According to DFT (PBEsol), As substituting for Si (site 2 of 2) in Ti4Pt4GeSi3 (I-42m) (1 in 6) has a computed widest gap near the Fermi level of 0.903 eV and a computed gap between filled and empty levels of 0.000 eV.

At the AM05 level, PtNiCu3 (Imm2) shows a density of states within about 0.2 eV of the Fermi level of 0.720 states/eV per atom.

At the PET-OMat-S (machine-learned potential) level, a Cu-for-Cd substitution (site 2 of 2) in monoclinic Cd2Ba2As3 (#12) (1-in-12 replacement) shows a substitution energy of 0.69 eV.

According to DFT (PBEsol), neutral interstitial C in tetragonal In4Ag (#139) (25 atoms/cell) (remark: doubtful) has a density of states within about 0.4 eV of the Fermi level of 0.381 states/eV per atom.

At the DFT (PBEsol) level, a (10-10)-oriented hexagonal Ca3STe2 surface (#194) (film thickness 11.0 Å) (remark: doubtful: the cells may differ in a second way, such as a distortion that only some of them made, so their differences needn't come from the stated change) shows an electron affinity of 3.70 eV.

According to r2SCAN+SOC, the (010) surface of Ag2HgSiSe3Te (Cm) (8.3 Å film) has an electron affinity of 4.28 eV.

At the r2SCAN meta-GGA level, a neutral Se interstitial in Cs2SeCl6 (Fm-3m) (36-atom cell, from the pure elements) (remark: doubtful) shows a formation energy of 1.14 eV.

According to DFT (PBEsol), FeRh4ZnPb2 (P4/mmm) has a lattice constant a of 4.208 Å, a lattice constant c of 6.977 Å, a density of 12.73 g/cm³, a mean distance to the nearest neighbour of 2.726 Å and a mean distance from Pb to its 12 nearest neighbours of 2.814 Å.

At the r2SCAN meta-GGA level, the (100) surface of Cd2SSe (Pmmn) (9.7 Å film) shows a computed band gap of 0.00 eV.

According to DFT-LDA, neutral interstitial Xe in monoclinic Cu5LaBa2S6 (#12) (42 atoms/cell) has a computed widest gap near the Fermi level of 0.683 eV and a computed gap between filled and empty levels of 0.683 eV.

At the MACE-MPA-0 (machine-learned potential) level, a (100)-oriented tetragonal La4SrTe5 surface (#139) (film thickness 4.5 Å) shows a surface energy of 0.61 J/m2.

According to r2SCAN meta-GGA, monoclinic TaTi2SiGe5 (#5) has a density of states within about 0.4 eV of the Fermi level of 0.318 states/eV per atom, a shear modulus (Hill average) of 116.0 GPa, a Young's modulus (Hill average) of 274.0 GPa, an energy of mixing from Ti2TaGe6 and Ti2TaSi6 in the C222 structure of 8.293 meV/atom, a Poisson's ratio (Hill average) of 0.181 and a longitudinal speed of sound in a polycrystal of 6.126 km/s.

According to MACE-MPA-0 (machine-learned potential), a (110)-oriented orthorhombic AuZr3C surface (#63) (film thickness 6.5 Å) has a surface energy of 1.90 J/m2.

At the r2SCAN+rVV10 level, rhombohedral InTi3S6 (#148) (remark: doubtful) shows a density of states within about 0.4 eV of the Fermi level of 0.445 states/eV per atom.

According to DFT (PBEsol), triclinic ordered FeGe4As1.5P2.5 (#1) (remark: doubtful) has an extinction coefficient at 589 nm of 1.881.

At the DFT (PBEsol) level, Au substituting for Cu (next to 4 Ag and 8 Al) in AgCu3Al12 (Fmmm) (1 in 6) (remark: doubtful: it relaxed to a cell whose proportions differ from the given one's by over 8%) shows a substitution energy of -0.37 eV.

At the MGGAC level, hexagonal triiron aluminide (Fe3Al) (#194) shows a density of states within about 0.2 eV of the Fermi level of 0.576 states/eV per atom, a spin polarisation near the Fermi level of -34.06 % and a largest spin moment on one atom of 2.662 μB. In the lab, Fe3Al (Fm-3m) shows an ordered moment of 2.14 μB (for Fe, Fe I site).

At the HSE06 hybrid DFT level, the (11-20) surface of Y4PtZn2Al (R-3m) (5.0 Å film) (remark: doubtful: it includes the strain energy of another functional's geometry) shows a surface energy of 1.09 J/m2.

At the HISS+SOC level, a (110) slab of orthorhombic platinum dibismuthide (PtBi2) (#58) (film thickness 8.6 Å) (remark: doubtful) shows a density of states within about 0.2 eV of the Fermi level of 0.349 states/eV per atom.

At the DFT (PBEsol) level, orthorhombic GaIn2P2Sb (#44) shows a volume of 26.2 Å³/atom.

At the r2SCAN meta-GGA level, Cd substituting for Zn in Ca2ZnGa4Al3 (P-4m2) (1 in 4) shows a density of states within about 0.4 eV of the Fermi level of 0.197 states/eV per atom.

According to PET-OMAD-S (machine-learned potential), rhombohedral TaZr3C2N2 (#166) has a lowest optical phonon at the zone centre (negative if imaginary) of 110.5 cm⁻¹.

According to HSE06 hybrid DFT, a neutral Ag interstitial in AgCr4AlS8 (F-43m) (28-atom cell, from the pure elements) (remark: not the ground state; doubtful: it includes the strain energy of another functional's geometry) has a formation energy of 2.55 eV.

According to HSE06 hybrid DFT, a Cl-for-O substitution (site 3 of 4) in monoclinic ordered CuIn0.75Ga0.25O2 (#10) (1-in-16 replacement) has a substitution energy of 3.50 eV.